| crystal | system | functional | result |
|---|---|---|---|
| transition state of the gas-phase protolysis Ti(N(CH3)2)2Cl2 + HCOOH → Ti(N(CH3)2)2(HCOO)Cl + HCl | on the singlet surface | ωB97X-D3(BJ) | interatomic distance R(Ti-Cl) of the cleaving bond 3.03 Å; Ti-Cl Mayer bond order (breaking bond) 0.27; interatomic distance R(H-O) of the cleaving bond 1.44 Å; H-O Mayer bond order (breaking bond) 0.23; d(Ti–O) of the forming bond 1.94 Å; Mayer bond order of the developing titanium–oxygen bond 0.53 |
| product complex of the gas-phase ligand exchange TiCpCl3 + Zn(C2H5)2 → Ti(C2H5)CpCl2 + Zn(C2H5)Cl | spin singlet | ωB97X-D3(BJ) | titanium–chlorine distance for the bond that the reaction cleaves 3.80 Å; Mayer bond order of the Ti–Cl bond broken in the reaction 0.06; zinc–carbon distance for the bond that the reaction cleaves 4.83 Å; Mayer bond order of the Zn–C bond broken in the reaction 0.00; Ti-C bond distance (bond that forms during the reaction) 2.05 Å; Ti–C Mayer BO (bond made in the reaction) 1.19 |